First-principles data

face-centered cubic Pt(110) on chalcopyrite AgInTe2(110) by r²SCAN+rVV10 → smallest cross-interface atomic separation 2.55 angstrom, interface dipole Δ 0.80 eV
I4/mcm Ta2Ni(110) on Aea2 Si2CN4(100) by r²SCAN+rVV10 → smallest cross-interface atomic separation 2.06 angstrom, interface dipole Δ -1.07 eV